DFT results

Formula, Symmetry, Case, Functional, Remark, Result
bare Cu(111) surface, -, "reaction MoOCl4 → MoOCl3* + Cl* (dissociative adsorption), 0.88 nm² cell", r²SCAN+rVV10, the saddle covers only a later part of the step, Bader charge of the reacting Mo atom at the transition state 1.85 e; Bader charge of the reacting Cl atom at the transition state -0.56 e
wurtzite Al0.67Sc0.33N with Ga on 16.7% of the cation sites, -, "(0001) film at +1% biaxial strain, one quasi-random Al24Sc16Ga8N48 cell, lowest unconstrained path found for polarization reversal in 48 formula units", HSE06 on r²SCAN+rVV10 geometries, -, calculated band gap (at the transition state) 4.01 eV
wurtzite ZnO containing 8.33 at.% beryllium relative to total cations, -, "(0001) film at -1% biaxial strain, one quasi-random Zn44Be4O48 cell", LDA, the same calculation in r2SCAN+rVV10 missed its lab check, optical permittivity perpendicular to c 4.65; optical permittivity along c 4.78
LiTaO3, R3c, "LiNbO3-type structure, in tension along [2-1-10], other stresses relaxed", r2SCAN, -, "transverse strain (perpendicular to the load and to [01-10], at 1% tensile strain) -0.3 %; transverse strain (perpendicular to the load and to [01-10], at 2.5% tensile strain) -0.6 %; transverse strain (perpendicular to the load and to [01-10], at 5% tensile strain) -1.2 %; transverse strain (perpendicular to the load and to [01-10], at 7.5% tensile strain) -1.5 %; transverse strain (perpendicular to the load and to [01-10], at 8.1% tensile strain) -1.5 %; transverse strain (perpendicular to the load and to [01-10], at 8.8% tensile strain) -1.5 %"